First-principles data

1. HfSiO4 in I41/amd, (110) surface, 11.7 Å film: GGA-PBE ionization potential (IP) 7.87 eV
2. alpha-PbO2-type germanium dioxide in Pbcn, (100) surface, 8.7 Å thin film: HSE06@PBE ionization potential (IP) 9.76 eV
3. Pb₄SO₃, two-dimensional structure: RPBE ionization potential (IP) 3.68 eV
4. Al₅GaSe₆, two-dimensional structure: PBE0@PBE (remark: doubtful) ionization potential (IP) 6.59 eV